Calculated properties

[r²SCAN+rVV10] Sc7CoCl12 (R-3, rhombohedral): net moment = 0.00 μB/atom
[r²SCAN+rVV10] PdBiTe (P213, cubic): net moment = 0.00 μB/atom